| formula | space group | system | observed | method | remark | result |
|---|---|---|---|---|---|---|
| BiGeTe3 | P-31m | temperature: 900, bands: hse06, carriers: holes, doping: 19 | - | AMSET without the carriers' screening of phonons (r²SCAN's bands fitted to HSE06's, with spin-orbit coupling) | - | rate at which polar phonons scatter holes in the pure crystal at 900 K 162.5 per ps |
| In3SnN4 | P-43m | - | - | r²SCAN | - | bulk modulus 132 GPa |
| Ir4Si3As | Cmc21 | - | - | r²SCAN | - | spin polarisation of the current, negative for the minority spin 0.00 %; lowest plasma frequency of any direction 1.64 eV; highest plasma frequency of any direction 5.21 eV; resistivity times mean free path 28.5 10⁻¹⁶ Ω m²; resistivity times mean free path, along the best axis 12.9 10⁻¹⁶ Ω m²; resistivity times mean free path, along the worst axis 73.3 10⁻¹⁶ Ω m² |
| Na3Li(CN2)2 | R-3 | - | - | HSE06 | - | calculated band gap 4.7 eV |
| Cs3CdGaO4 | P212121 | - | - | r²SCAN | - | bulk modulus 33 GPa |
| Sr2EuMgSi2O8 | P21/c | - | - | r²SCAN | the magnetic order is undecided | largest atomic moment 6.71 μB; magnetisation 0.46 T; lead of parallel spins over the best other order 0.0 meV per magnetic atom |
| Zr3SeS5 | Pmn21 | - | - | r²SCAN+rVV10 | - | density 4.05 g/cm³; energy above competing phases 25 meV/atom; cohesive energy 5.74 eV/atom |
| GdFeNi2 | R-3m | - | - | r²SCAN | - | largest atomic moment 7.28 μB; magnetisation 0.77 T; size of the spin polarisation at Fermi level 25 %; lead of parallel spins over the best other order -46 meV per magnetic atom |
| Ge3Ir2S3(02-21) | R-3 | - | - | r²SCAN+rVV10 | - | surface energy 1.2 J/m2 |
| rocksalt yttrium nitride | - | - | density = 5.9 g/cm³ (cubic, theoretical (fully dense) density), cohesive energy = 1197 kJ/mol (heats of formation) | r²SCAN | - | density 5.82 g/cm³; cohesive energy 6.42 eV/atom |
| MgPt6Al | Fm-3m | - | - | r²SCAN | - | volume 15 Å³/atom |
| δ-hafnium nitride | - | - | - | r²SCAN | - | resistivity at 300 K of a square wire 8 nm wide in r2SCAN 21.9 μΩ cm |
| CuMg2Se6 | P21/c | - | - | r²SCAN+rVV10 | - | bulk modulus 60 GPa |
| lead magnesium tungstate(100) | Pa-3 | - | - | r²SCAN | - | ionization energy 6.1 eV |
| MgMn2F6 | R3 | - | - | r²SCAN+U, at 0 K, by one route | - | spontaneous polarisation 37.4 μC/cm² |
| Hf2B3 | Cmcm | - | - | r²SCAN+rVV10, from the Fermi surface | - | mean plasma frequency 4.31 eV |